PBEsol with a finer k-mesh on r2SCAN+rVV10 geometries gives a short-circuited metal-insulator-metal stack (metal: Mo(110), insulator: wurtzite Al₀.₆₇Sc₀.₃₃N(0001)) (8 cation planes thick, ordered alloy with zigzag chains of the rarer cation, bcc Mo strained to fit the film, abrupt single-domain model, with Ru in place of the metal of the electrode's first plane at its top interface, at the bottom electrode) (remark: the same calculation in r2SCAN+rVV10 missed its lab check; an electrode reconstructed; includes any change in the interface's bonding) an n-type SBH difference between polarization states (away from minus toward the electrode) of -0.26 eV.